{"formula": "Ru9Ir7", "sg": "P3m1", "case": "Ag substituting for Ru (site 1 of 9), 11.1% Ag", "xc": "vdW-DF-cx", "electronic DOS in a window of about ±0.4 eV centered on the Fermi energy [states/eV per atom]": 0.948}